Simulation summary

crystal, space group, system, theory, result
TiPtAuCu, I-4m2, "(100) facet, 7.8 Å film", DFT (r2SCAN), density of states N(E) averaged over approximately E_F ± 0.2 eV 0.817 states/eV per atom
Sr2CdO3, P-3m1, "(10-10) facet, 9.2 Å film", DFT (r2SCAN), VBM depth below vacuum 4.11 eV